DFT results

r²SCAN predicts that Na5AmTaP4 in No. 9 has a computed E_gap of 0.14 eV. r²SCAN gives Sr2Ni5Ga4 in No. 69 a Sr-site Vzz of -4.86 ×10²¹ V/m², an asymmetry parameter of the electric field gradient at Sr of 0.80, an unsigned quadrupole coupling constant (QCC) of Sr of 35.8 MHz, a max. NQR freq. (Sr) of 5.65 MHz, a Ga-site Vzz of -8.28 ×10²¹ V/m² and an asymmetry parameter of the electric field gradient at Ga of 0.43. r²SCAN gives Sc2FeRh9 in No. 123 an average volume per atom of 14.4 Å^3/atom. r2SCAN+rVV10 gives K4CuP2S8 in P-1 a NN P–S separation of 2.02 Å, a NN Cu–S separation of 2.31 Å and a NN K–S separation of 3.08 Å.